Calculated properties

monoclinic BiSe2 (C2/m), electrons | r2SCAN with spin–orbit coupling (remark: The undoped crystal's own electrons and holes change the coefficient by 10 μV/K or more up to 10¹⁹ per cm³ at 600 K and up to 10¹⁹ at 900 K, and the second set's often at heavier doping and lower temperature too. Those values hang on the gap, and on giving electrons and holes the same relaxation time. r2SCAN usually makes a gap too narrow. HSE06 gives these bands a gap of 0.45 eV) | maximum PF/τ at 300 K 5.2 ×10¹⁰ W/(m K² s) | maximum PF/τ at 600 K 15 ×10¹⁰ W/(m K² s) | maximum PF/τ at 900 K 25 ×10¹⁰ W/(m K² s)
tetragonal Bi2O2Te (I4/mmm), electrons | HSE06 with spin–orbit coupling | maximum PF/τ at 300 K 5.8 ×10¹⁰ W/(m K² s) | maximum PF/τ at 600 K 19 ×10¹⁰ W/(m K² s) | maximum PF/τ at 900 K 34 ×10¹⁰ W/(m K² s)
tetragonal La2SrSe4 (I-42d), electrons | r2SCAN with spin–orbit coupling | maximum PF/τ at 300 K with a Seebeck coefficient of at least 100 μV/K in magnitude 16 ×10¹⁰ W/(m K² s)
triclinic C16H16CdN6O8 (P-1), electrons | HSE06 with spin–orbit coupling (remark: The electrons are so heavy that they may hop rather than move in bands, which the calculation assumes) | maximum PF/τ at 300 K 6.0 ×10¹⁰ W/(m K² s) | maximum PF/τ at 600 K 5.9 ×10¹⁰ W/(m K² s) | maximum PF/τ at 900 K 5.3 ×10¹⁰ W/(m K² s)